Calculations on an O atom (bonded to 2 In, 1 Ga and 1 Zn; 2.83 Å from the defect) at interstitial H (charge -1; as H on metal; nearest metals Zn at 1.6 Å, In at 1.8 Å, In at 3.2 Å, In at 3.4 Å and Ga at 3.5 Å) in amorphous In-Ga-Zn oxide (In:Ga:Zn = 2:1:1) with DFT (r2SCAN) (remark: such values missed their lab check; a learned potential made the glass; usually not the lowest form at this charge; includes a lasting rearrangement of the glass; the sign means little, as η is near 1) yield a nuclear quadrupole coupling constant C_Q of ¹⁷O of -2.98 MHz and an asymmetry parameter η of the electric field gradient tensor of 0.99. With HSE06 on r2SCAN geometries, we obtain for an O atom (bonded to 2 In, 1 Ga and 1 Zn; 2.85 Å from the defect) at an O vacancy holding one H (charge +1; as H on metal; the missing O was bonded to 2 Ga and 1 Zn; nearest metals Ga at 1.8 Å, Ga at 2.1 Å, Zn at 2.7 Å, In at 3.6 Å and In at 3.9 Å) in amorphous InGaZnO4 of low density (5.24 g/cm³) (remark: such values missed their lab check; a learned potential made the glass) a nuclear quadrupole coupling constant C_Q of ¹⁷O of 2.39 MHz. With HSE06 on r2SCAN geometries, we obtain for an O atom (bonded to 3 Ga; 3.93 Å from the defect) at an O vacancy (charge +2; the missing O was bonded to 3 Ga; nearest metals Ga at 2.2 Å, Ga at 2.4 Å, Ga at 2.7 Å, Ga at 3.4 Å and Ga at 3.5 Å) in a-Ga₂O₃ (remark: such values missed their lab check; a learned potential made the glass) a nuclear quadrupole coupling constant C_Q of ¹⁷O of 5.12 MHz. Calculations on an O atom (neighbours Ga at 1.86 Å (which has 4 O), Zn at 1.99 Å (4 O), Zn at 2.00 Å (5 O), In at 2.42 Å (6 O); 2.08 Å from the defect) at an O vacancy (charge +2; the missing O was bonded to 2 In and 2 Zn; nearest metals Zn at 2.3 Å, In at 2.4 Å, Zn at 2.5 Å, In at 2.6 Å and Zn at 3.0 Å) in amorphous multicomponent oxide with In, Ga and Zn cations in a mole ratio of 5:1:6 with LAK on r2SCAN geometries (remark: such values missed their lab check; a learned potential made the glass; the sign means little, as η is near 1) yield a nuclear quadrupole coupling constant C_Q of ¹⁷O of 0.99 MHz and an asymmetry parameter η of the electric field gradient tensor of 0.99. With DFT (r2SCAN), we obtain for an O atom (bonded to 1 In, 1 Ga and 1 Zn at 1.83 to 2.14 Å) in amorphous In-Ga-Zn oxide (In:Ga:Zn = 1:1:4) (defect-free, quenched sample 3) (remark: such values missed their lab check; a learned potential made the glass) a nuclear quadrupole coupling constant C_Q of ¹⁷O of 5.18 MHz and an asymmetry parameter η of the electric field gradient tensor of 0.40. Calculations on an O atom (bonded to 2 In and 1 Ga; 2.89 Å from the defect) at interstitial H (charge +1; as a hydroxyl; nearest metals Zn at 2.4 Å, Zn at 2.5 Å, In at 2.8 Å, Ga at 3.0 Å and In at 3.1 Å) in amorphous multicomponent oxide with In, Ga and Zn cations in a mole ratio of 2:1:2 with DFT (r2SCAN) (remark: such values missed their lab check; a learned potential made the glass) yield a nuclear quadrupole coupling constant C_Q of ¹⁷O of 5.28 MHz and an asymmetry parameter η of the electric field gradient tensor of 0.48. With DFT (r2SCAN), we obtain for an O atom (bonded to 1 In and 3 Zn; 2.61 Å from the defect) at an O vacancy holding one H (charge -1; as H on metal; the missing O was bonded to 4 In; nearest metals In at 1.9 Å, In at 2.1 Å, In at 2.3 Å, In at 2.6 Å and Zn at 3.1 Å) in amorphous ternary oxide containing indium and zinc in a mole ratio of 1 to 1 (remark: such values missed their lab check; a learned potential made the glass; it may ionize in a larger cell; metals trap two of the electrons, and in HSE06 such forms are almost never as stable as charge +1; the sign means little, as η is near 1) a nuclear quadrupole coupling constant C_Q of ¹⁷O of -2.04 MHz and an asymmetry parameter η of the electric field gradient tensor of 0.97. Calculations on an O atom (bonded to 2 In and 2 Zn; 3.05 Å from the defect) at an O vacancy (charge 0; the missing O was bonded to 1 In, 1 Ga and 2 Zn; nearest metals Ga at 1.7 Å, In at 1.9 Å, Zn at 2.0 Å, Zn at 2.6 Å and Ga at 2.8 Å) in amorphous In-Ga-Zn oxide (In:Ga:Zn = 2:1:3) with DFT (r2SCAN) (remark: such values missed their lab check; a learned potential made the glass; it may ionize in a larger cell) yield a nuclear quadrupole coupling constant C_Q of ¹⁷O of 3.35 MHz and an asymmetry parameter η of the electric field gradient tensor of 0.44. With DFT (r2SCAN), we obtain for an O atom (bonded to 1 In and 3 Zn; 2.74 Å from the defect) at interstitial H (charge -1; as H on metal; nearest metals Zn at 1.6 Å, Zn at 1.9 Å, In at 2.7 Å, Zn at 2.9 Å and Zn at 2.9 Å) in amorphous ternary oxide containing indium and zinc in a mole ratio of 1 to 3 (remark: such values missed their lab check; a learned potential made the glass; usually not the lowest form at this charge; includes a lasting rearrangement of the glass) a nuclear quadrupole coupling constant C_Q of ¹⁷O of -2.87 MHz and an asymmetry parameter η of the electric field gradient tensor of 0.36. With r2SCAN with semicore states, we obtain for an O atom (bonded to 1 In and 2 Ga at 1.84 to 2.11 Å) in amorphous multicomponent oxide with In, Ga and Zn cations in a mole ratio of 1:3:2 (pristine, quenched model 5) (remark: such values missed their lab check; a learned potential made the glass) a nuclear quadrupole coupling constant C_Q of ¹⁷O of 5.41 MHz. With DFT (r2SCAN), we obtain for an O atom (bonded to 1 In, 1 Ga and 1 Zn at 1.80 to 2.32 Å) in amorphous multicomponent oxide with In, Ga and Zn cations in a mole ratio of 2:3:1 (pristine, quenched model 1) (remark: such values missed their lab check; a learned potential made the glass) a nuclear quadrupole coupling constant C_Q of ¹⁷O of -4.77 MHz and an asymmetry parameter η of the electric field gradient tensor of 0.88. With DFT (r2SCAN), we obtain for an O atom (bonded to 3 Zn; 3.96 Å from the defect) at interstitial H (charge -1; as H on metal; nearest metals Ga at 1.6 Å, Zn at 2.0 Å, Zn at 2.8 Å, Zn at 2.9 Å and Zn at 3.1 Å) in amorphous ternary oxide containing gallium and zinc in a mole ratio of 1 to 5 (remark: such values missed their lab check; a learned potential made the glass; usually not the lowest form at this charge; includes a lasting rearrangement of the glass) a nuclear quadrupole coupling constant C_Q of ¹⁷O of 4.45 MHz and an asymmetry parameter η of the electric field gradient tensor of 0.53.